{"formula": "Pb2HfSe4", "sg": "Pbam, no. 55", "case": "temperature: 900, bands: hse06, carriers: electrons, doping: 19", "xc": "AMSET without the carriers' screening of phonons (r²SCAN's bands fitted to HSE06's, with spin-orbit coupling)", "Seebeck coefficient with 10¹⁹ electrons per cm³ at 900 K by AMSET [μV/K]": -522, "peak power factor with electrons at 900 K by AMSET [μW/(cm K²)]": 8.0, "peak power factor with electrons at 900 K by AMSET along the best axis [μW/(cm K²)]": 16.6, "ratio of the best axis's peak power factor with electrons at 900 K by AMSET to the worst axis's at that doping": 4.5, "peak figure of merit with electrons at 900 K for an assumed lattice": 0.56}